First-principles data

RPBE gives HCN adsorbate on the clean (111) surface of copper (coverage 1.14 per nm², intact) a shortest N(adsorbate)-Cu(surface) bond length of 2.01 Å.